Calculated properties

InGaZnO4 in the amorphous phase, O atom (neighbours Ga at 1.90 Å (which has 5 O), Zn at 1.98 Å (3 O), In at 2.19 Å (4 O), In at 2.42 Å (4 O); 2.84 Å from the defect) at an O vacancy (charge +1; the missing O was bonded to 2 In, 1 Ga and 1 Zn; nearest metals Zn at 2.2 Å, In at 2.2 Å, In at 2.4 Å, Ga at 2.8 Å and Zn at 3.2 Å)
functional: LAK on r2SCAN geometries
remark: a learned potential made the glass; it may ionize in a larger cell; this form is never the stable one in HSE06
atomic s spin population ρs in the PAW sphere: 0.012 electrons
atomic p spin population (PAW sphere): 0.059 electrons